{"formula": "NbIr", "sg": "P4/mmm", "xc": "MS2", "bulk modulus B_0 [GPa]": 284, "measured": "bulk modulus 301 GPa (CuAu type)"}